Computed values

Within HSE06 trap levels in multiphonon rate equations with Poisson's equation, threefold F in HfO2, 3.2 nm on 1.3 nm of SiO2 with a dipole of +0.2 V is found to have a log₁₀ of the Vth drift in mV of -0.941.